Calculated properties

At the r2SCAN level, the point defect Cr(Mg) in magnesium cyanamide (space group R-3m) (substituted fraction x = 1/16) shows an a-axis lattice constant of 3.255 Å, a unit-cell edge length c of 14.14 Å, a mean dopant–neighbour distance over the 6 closest atoms of 2.203 Å and a ΔV/V (per-atom volumes) of 0.064 %.
According to r2SCAN, the point defect Se(Br) (site 2 of 3) in CuFeBr3I (space group P1) (substituted fraction x = 1/12) (remark: doubtful) has a calculated widest gap in the density of states around EF of 0.232 eV and a calculated occupied-unoccupied gap of 0.179 eV.